Computed values

We ran transition-state theory on optB88-vdW//r²SCAN+rVV10 on the reaction Hf(OtBu)4 → C16H35HfO4* + H* (by C-H scission; Hf(OtBu)4 = tetrakis(tert-butoxo)hafnium) at a full inhibitor layer of butanethiol (bound by BuSH → C4H9* + S* + ½ H2; 2.7 per nm²), less one molecule per cell, on W (110), bare (supercell area 1.48 nm², p_gas = 10 Pa) (remark: not checked against measurements; with estimated vibrations) and found that its Arrhenius activation energy of the reaction from the adsorbed state (250 °C) is 0.63 eV, its log10 of the rate constant of the reaction from the adsorbed state in s⁻¹ (250 °C) is 3.7, its log10 of the reverse rate constant in s⁻¹ (250 °C) is 5.2 and its log10 of the reaction probability per collision (250 °C) is -3.4.
When the reaction MoOCl4 → MoOCl4* (with its Mo=O added across a bond of the surface's Si, which opens) on amorphous SiO2 surface with a Si-CH3 density of 4.1 nm⁻² (supercell area 1.45 nm², p_gas = 10 Pa) is calculated with transition-state theory on HSE06-D3(BJ)//r²SCAN+rVV10 (remark: r2SCAN+rVV10 missed its lab check on sticking probabilities; an unconfirmed saddle; may include the release of crowding strain; one patch of a glass that a learned potential made; the slab may have a lower form; with estimated vibrations), the Arrhenius activation energy of the reaction from the adsorbed state (250 °C) is 1.48 eV, the log10 of the rate constant of the reaction from the adsorbed state in s⁻¹ (250 °C) is -1.6, the log10 of the reverse rate constant in s⁻¹ (250 °C) is 8.3 and the log10 of the forward rate per site in s⁻¹, ignoring the reverse reaction (250 °C) is -7.4.
We ran transition-state theory on HSE06-D3(BJ)//r²SCAN+rVV10 on the reaction O-H* + WF6 → O-WF5* + HF at a full inhibitor layer of acetic acid (bound by AcOH + OH* → C2H3O2* + H2O; 5.4 per nm²) on amorphous Al2O3 with 7.2 OH per nm² (1.11 nm² cell, gas at 10 Pa) (remark: not checked against measurements; an unconfirmed saddle; one patch of a glass that a learned potential made; the reference layer relaxed to a lower form; the slab has a lower form; with estimated vibrations) and found that its Arrhenius activation energy of the reaction from the adsorbed state (400 °C) is 2.76 eV, its log10 of the rate constant of the reaction from the adsorbed state in s⁻¹ (400 °C) is -7.4 and its log10 of the reaction probability per collision (400 °C) is -22.5.
We ran transition-state theory on r²SCAN+rVV10 on the reaction Hf(NMe2)4 → C8H23HfN4* + H* (by C-H scission; Hf(NMe2)4 = tetrakis(dimethylamido)hafnium) at a full inhibitor layer of 1,3-dimethylimidazol-2-ylidene (bound by IMe → C5H7N2* + ½ H2; 3.8 per nm²) on Ru (0001), bare (supercell area 1.57 nm², p_gas = 10 Pa) (remark: not checked against measurements; a higher saddle may lie on the way; with estimated vibrations) and found that its Arrhenius activation energy of the reaction from the adsorbed state (250 °C) is 2.79 eV, its log10 of the prefactor of the reaction from the adsorbed state in s⁻¹ (250 °C) is 8.6, its log10 of the rate constant of the reaction from the adsorbed state in s⁻¹ (250 °C) is -18.3 and its log10 of the reaction probability per collision (250 °C) is -31.4.
When the reaction N-H* + MoO2Cl2 → N-MoO2Cl* + HCl at a full inhibitor layer of benzoic acid (bound by PhCOOH + NH2* → C7H5O2* + NH3; 4.3 per nm²), less one molecule per cell, on non-crystalline Si3N4 with 4.3 surface NH2 and 4.3 surface NH per square nanometer (supercell area 1.16 nm², p_gas = 10 Pa) is calculated with transition-state theory on r²SCAN+rVV10 (remark: not checked against measurements; an unconfirmed saddle; its edge-sharing tetrahedra may be unusually reactive; one patch of a glass that a learned potential made; the slab has a lower form; with estimated vibrations), the Arrhenius activation energy of the reaction from the adsorbed state (400 °C) is 1.01 eV, the log10 of the prefactor of the reaction from the adsorbed state in s⁻¹ (400 °C) is 12.0, the log10 of the rate constant of the reaction from the adsorbed state in s⁻¹ (400 °C) is 4.4, the log10 of the reverse rate constant in s⁻¹ (400 °C) is 10.9 and the log10 of the reaction probability per collision (400 °C) is -8.4.
When the reaction O-H* + MoCl5 → O-MoCl4* + HCl at a full inhibitor layer of bis(dimethylamino)dimethylsilane (bound by SiMe2(NMe2)2 + H* → SiC4H12N* + C2H7N; 1.7 per nm²) on OH-terminated amorphous HfO2 (6.7 OH nm⁻²) (supercell area 1.19 nm², p_gas = 10 Pa) is calculated with transition-state theory on HSE06-D3(BJ)//r²SCAN+rVV10 (remark: not checked against measurements; from a constrained structure, not a true saddle; its electronic state is in doubt; one patch of a glass that a learned potential made; with estimated vibrations), the Arrhenius activation energy of the reaction from the adsorbed state (400 °C) is 0.26 eV, the log10 of the rate constant of the reaction from the adsorbed state in s⁻¹ (400 °C) is 8.8 and the log10 of the reaction probability per collision (400 °C) is -2.2.
We ran transition-state theory on optB88-vdW//r²SCAN+rVV10 on the reaction MoO2Br2 → MoO2Br* + Br* at a full inhibitor layer of acetylacetone (enol) (bound by Hacac → C5H7O2* + ½ H2; 3.4 per nm²) on bare TiN(100) (1.78 nm² cell, gas at 10 Pa) (remark: not checked against measurements; from a constrained structure, not a true saddle; its electronic state is in doubt; the adsorbed precursor is ionized, so this holds only at about one per cell; with estimated vibrations) and found that its Arrhenius activation energy of the reaction from the adsorbed state (400 °C) is 1.09 eV, its log10 of the rate constant of the reaction from the adsorbed state in s⁻¹ (400 °C) is 3.0 and its log10 of the forward rate per site in s⁻¹, ignoring the reverse reaction (400 °C) is -2.6.